Ba₂CuO₂F (R-3m, rhombohedral)
functional: DFT-r2SCAN
optical permittivity ε_opt: 3.49
ε_ion: 7.81
refractive index (RI): 1.87
birefringence Δn: 0.136
electronic zero-frequency reflectivity R(0): 0.092
clamped-ion polarisability: 14.0 Å³ per formula unit

CaAu₂F₁₂ (C2, monoclinic)
functional: DFT-HSE06
optical permittivity ε_opt: 2.52
refractive index (RI): 1.59
birefringence Δn: 0.006
electronic zero-frequency reflectivity R(0): 0.051
clamped-ion polarisability: 16.8 Å³ per formula unit

InGeS3 (P-31m)
functional: r²SCAN and r²SCAN+rVV10
optical permittivity ε_opt: 6.58
ε_ion: 5.18
refractive index (RI): 2.57
birefringence Δn: 0.540
electronic zero-frequency reflectivity R(0): 0.193
clamped-ion polarisability: 17.5 Å³ per formula unit

KW₃Cl₉ (P-31m, trigonal)
functional: r²SCAN+U and PBEsol+U
optical permittivity ε_opt: 3.55
ε_ion: 2.70
refractive index (RI): 1.88
birefringence Δn: 0.022
electronic zero-frequency reflectivity R(0): 0.094
clamped-ion polarisability: 37.0 Å³ per formula unit

Sm₂NiMnO₆ (P2₁/c, monoclinic)
functional: DFT-HSE06
optical permittivity ε_opt: 5.48
refractive index (RI): 2.34
birefringence Δn: 0.037
electronic zero-frequency reflectivity R(0): 0.161
clamped-ion polarisability: 16.0 Å³ per formula unit

AgCd2AlSe4 (I-42m)
functional: r²SCAN and r²SCAN+rVV10
optical permittivity ε_opt: 6.30
ε_ion: 3.00
refractive index (RI): 2.51
birefringence Δn: 0.030
electronic zero-frequency reflectivity R(0): 0.185
clamped-ion polarisability: 32.1 Å³ per formula unit

Sr₂YWO₆ (P2₁/c, monoclinic)
functional: PBEsol+U
optical permittivity ε_opt: 4.62
ε_ion: 18.5
refractive index (RI): 2.15
birefringence Δn: 0.019
electronic zero-frequency reflectivity R(0): 0.133
clamped-ion polarisability: 18.0 Å³ per formula unit

SiAsSe (Pnna, orthorhombic)
functional: r²SCAN and r²SCAN+rVV10
optical permittivity ε_opt: 7.55
ε_ion: 1.81
refractive index (RI): 2.75
birefringence Δn: 0.488
electronic zero-frequency reflectivity R(0): 0.218
clamped-ion polarisability: 12.1 Å³ per formula unit

AgAsO₄ (C2/c, monoclinic)
functional: DFT-HSE06
optical permittivity ε_opt: 4.28
refractive index (RI): 2.07
birefringence Δn: 0.316
electronic zero-frequency reflectivity R(0): 0.121
clamped-ion polarisability: 11.2 Å³ per formula unit

Zn2Ge2AsP3 (C2)
functional: DFT-r2SCAN
optical permittivity ε_opt: 11.2
ε_ion: 1.63
refractive index (RI): 3.34
birefringence Δn: 0.051
electronic zero-frequency reflectivity R(0): 0.291
clamped-ion polarisability: 30.2 Å³ per formula unit

NH₄AgWS₄ (I-4, tetragonal)
functional: r²SCAN and r²SCAN+rVV10
remark: has imaginary modes
optical permittivity ε_opt: 5.03
refractive index (RI): 2.24
birefringence Δn: 0.260
electronic zero-frequency reflectivity R(0): 0.147
clamped-ion polarisability: 25.0 Å³ per formula unit
highest polar LO phonon frequency: 3375 cm-1

cubic aluminum trifluoride
functional: DFT-HSE06
optical permittivity ε_opt: 1.83
refractive index (RI): 1.35
birefringence Δn: 0.000
electronic zero-frequency reflectivity R(0): 0.023
clamped-ion polarisability: 2.41 Å³ per formula unit
experiment: AlF3 (R-3c): refractive index 1.385